First-principles data

compound & theory & remark & result \\
\hline
orthorhombic SrRuO₃(010)/orthorhombic FeP₂(101) stack & r2SCAN+rVV10 & this method failed a lab check: work of separation & work of separation 2.86 J/m² \\
RuAl(110) on MoSi₂(101) (molybdenum disilicide type) & r2SCAN+rVV10 & this method failed its lab check & work of separation 3.95 J/m²; work of adhesion (at most twice the metal's surface energy) 3.95 J/m²; contact angle 63 degrees \\
P4/mmm CoPt(100) on Cmcm Ta3N5(001) & r2SCAN+rVV10 with HSE06 band edges & this method failed a lab check: a barrier's change between two metals on one substrate & electron barrier 0.46 eV; hole barrier 1.78 eV \\
Pd(111) on CdF2(110) (fluorite structure) & r2SCAN+rVV10 with HSE06 band edges & - & electron barrier 1.44 eV \\